DFT results

Crystal, Space group, Theory, Compression modulus [GPa]
Dy2MgCu2, P4/mbm, DFT-r2SCAN, 67
orthorhombic ZnB2Se4, No. 50, r2SCAN+rVV10, 20
orthorhombic SiS, No. 62, r2SCAN+D4, 30
orthorhombic RbLi2I2Br, No. 31, r2SCAN+rVV10, 14